formula, symmetry, system, functional, result
tetragonal Ag2AuSbTe4, "I-42m, #121", -, HSE06, average DOS within approximately ±0.2 eV of the Fermi level 0.060 states/eV per atom
YZn2Al, R-3m, -, MS-B86bl, average DOS within approximately ±0.2 eV of the Fermi level 0.483 states/eV per atom; avg. Fermi velocity vF 6.565 10⁵ m/s
BaSrCuZn, R3m, on the lattice of BaSrPtZn, r2SCAN, average DOS within approximately ±0.2 eV of the Fermi level 0.832 states/eV per atom; direction-averaged ωp 3.647 eV; ab-plane unscreened plasma frequency 3.813 eV; Drude plasma energy ħω_p along the c axis 3.288 eV; ρ × λ (directional average) 18.25 10⁻¹⁶ Ω m²; basal-plane ρλ 16.69 10⁻¹⁶ Ω m²
RuPdP, P4/nmm, -, HSE06, average DOS within approximately ±0.2 eV of the Fermi level 0.473 states/eV per atom